DFT results

- RhSi (Pnma), silicon-on-rhodium-site plus rhodium monovacancy pair: r2SCAN (remark: not checked against measurements; a lower path may exist) saddle-point volume minus initial-state volume for a jump along c 5.8 Å^3, harmonic TST attempt frequency (Vineyard) for hops along c 40 THz, modulus of the saddle-point imaginary phonon frequency for c-axis migration 2.8 THz
- amorphous indium gallium zinc oxide with an atomic ratio of In:Ga:Zn = 10:1:1, In atom (bonded to 5 O; 3.96 Å from the defect) at an O vacancy (charge +2; the missing O was bonded to 2 In, 1 Ga and 1 Zn; nearest metals Zn at 1.9 Å, In at 2.3 Å, In at 2.5 Å, Ga at 2.5 Å and Ga at 3.6 Å): r2SCAN (remark: not checked against measurements; a learned potential made the glass; without the cell's charged background, about 0.2 eV higher per unit of positive charge; with the core hole its sign may differ) initial-state indium 1s core-electron binding energy minus its mean value in the film without defects 0.48 eV, initial-state indium 1s core-electron binding energy minus that of the same atom without the defect 0.23 eV
- CHCHCHCHC(ads) → CHCHCHC(ads) + CH(ads) on mixed-terminated (N/Ti) TiN(100): harmonic transition-state theory on RPBE//rev-vdW-DF2 log10 of the forward rate coefficient in s⁻¹ at 200 °C -1.2, log10 of the forward rate coefficient in s⁻¹ at 300 °C 1.2, log10 of the forward rate coefficient in s⁻¹ at 400 °C 2.9, log10 of the reverse rate constant in s⁻¹ at 300 °C, per site at unit coverages 9.6
- GaInZnO₄ (R3m), point defect Fe_Ga: DD-RSH-CAM d_min(Fe–O), q = +1 1.85 Å, Δr(Fe) from the lattice site, q = +1 0.25 Å, d_min(Fe–O), q = 0 1.93 Å, Δr(Fe) from the lattice site, q = 0 0.00 Å
- h-BN (P63/mmc), Ru on B's site: r2SCAN+rVV10 d_min(Ru–N), q = +2 1.85 Å, Δr(Ru) from the lattice site, q = +2 1.16 Å, d_min(Ru–N), q = +1 1.88 Å, Δr(Ru) from the lattice site, q = +1 1.21 Å, d_min(Ru–N), q = 0 1.91 Å, Δr(Ru) from the lattice site, q = 0 1.26 Å
- a free-standing (110) film of 6 cation layers cut from tetragonal (P42/nmc) HfO2, indexed on a 3.6 × 3.6 × 5.2 Å cell, with 1 × (3 O replaced by 2 N) on each face per 26 Å² cell: one-shot HSE06 on r2SCAN+rVV10 orbitals and geometries (remark: not checked against measurements; it may have no barrier to the lower form; only metastable; the k-mesh can miss a band edge) EA (bulk band edge, mean of both faces) 2.87 eV
- TiZrPb₂O₆ (R3m), point defect As_O, Wyckoff site 9b, coordinated by 1 Zr, 1 Ti and 1 Pb at an average distance of 2.19 Å: r2SCAN d_min(As–O), q = +5 1.78 Å, Δr(As) from the lattice site, q = +5 1.82 Å, d_min(As–O), q = +3 1.82 Å, Δr(As) from the lattice site, q = +3 0.93 Å, d_min(As–Ti), q = -1 2.37 Å, Δr(As) from the lattice site, q = -1 0.44 Å
- antipolar Pbca phase of HfO₂ with Sc and Ta substituted on 6.25% and 6.25% of the cation sites, respectively, relaxed lattice parameters and positions (zero stress), one Hf₂₈Sc₂Ta₂O₆₄ SQS, no configurational averaging: r2SCAN+rVV10 ECN of Sc 6.8, average bond length l_av of Sc 2.161 Å, ECN of Hf 6.8, average bond length l_av of Hf 2.132 Å, ECN of Ta 6.8, average bond length l_av of Ta 2.051 Å
- clean Ge(001)-(2×1) surface, reaction BH3(g) → BH2* + H* (dissociative adsorption; BH2 goes to the Sn atom and H to the Ge atom) at the two atoms of one dimer (bare Ge and bare Sn), surface supercell of 2.56 nm²: rev-vdW-DF2//r2SCAN+rVV10 (remark: not checked against measurements; the adsorbed state is at another site) energy of adsorption before reaction, with negative values for bound states -1.18 eV
- reaction NH₂(a) → NH(a) + H(a) on PtSi(011), Si termination, b < a < c axis convention: optB88-vdW//rev-vdW-DF2 (remark: the same calculation in rev-vdW-DF2 missed its lab check) intrinsic activation energy of the surface step, from the adsorbed reactant 1.90 eV
- AuAl (P21/m), interstitial N, cell with β = 92°: RPBE + defect scattering theory (remark: not checked against measurements) isotropic average of the dilute-limit defect resistivity per at.% 20.8 μΩ cm per at.%
- Cl/Cu(110) at a coverage of 1.4 atoms/nm², recoil ejection of Cl from the surface, Cl knocked outward at 0° to the surface normal, no atom higher, 2 Cl-Cu bonds to the substrate, 0.72 nm² supercell at 0 K: r2SCAN molecular dynamics (remark: not checked against measurements; the fragment may still share charge with the slab where its flight was stopped) estimated outward kinetic energy E_k retained by the chlorine atom after ejection by a recoil of 4.014 eV 0.12 eV
- wurtzite AlN with Lu on 25% of the cation sites, stress-free, one quasi-random Al36Lu12N48 cell, lowest unconstrained path found for polarization reversal in 48 formula units: HSE06 on r2SCAN+rVV10 geometries (remark: not checked against measurements) ferroelectric switching energy barrier 64.9 meV per formula unit
- amorphous indium gallium zinc oxide with an atomic ratio of In:Ga:Zn = 4:2:3, In atom (bonded to 5 O and 1 H; to 5 O without the defect; 2.25 Å from the defect) at an O vacancy holding two H (charge +2; as one H on metal and a hydroxyl; the missing O was bonded to 3 In; nearest metals In at 2.1 Å, In at 2.5 Å, Zn at 2.8 Å, In at 2.9 Å and Zn at 3.4 Å): r2SCAN (remark: such values missed their lab check, which had only other elements; a learned potential made the glass) ¹¹⁵In C_Q -336 MHz, η_Q 0.33
- 4H-SiC(0001̄) that is otherwise covered with H, reaction SiHCl3(g) → SiCl3* + H* (dissociative adsorption) at two neighbouring top atoms (bare C and bare C), surface supercell of 0.98 nm²: RPBE//r2SCAN+rVV10 (remark: not checked against measurements) energy of adsorption before reaction, with negative values for bound states 0.17 eV, energy change on going from the separated reactants to the product -3.22 eV
- non-crystalline In-Ga oxide of metal composition In:Ga = 1:5, O atom (bonded to 4 Ga; 3.83 Å from the defect) at an O vacancy (charge 0; the missing O was bonded to 2 In and 2 Ga; nearest metals In at 2.0 Å, In at 2.0 Å, Ga at 2.1 Å, Ga at 2.5 Å and Ga at 3.1 Å): LAK on r2SCAN geometries (remark: such values missed their lab check; a learned potential made the glass) ¹⁷O quadrupolar coupling constant C_Q 2.57 MHz